An O vacancy in AgVO3·H2O (Pnma, #62) (Wyckoff 4c, x = 0.45, y = 0.25, z = 0.84) was studied in r2SCAN+rVV10 with HSE06 band edges, where its transition level above valence band (-1/-2) equals 3.06 eV and its transition level below conduction band (-1/-2) equals 0.27 eV. Within HSE, the LaY3O6 (111) surface (Ia-3, #206) (terminated by 3 O over 6 O, from the bulk band edges) is found to have an ionization potential of 6.4 eV.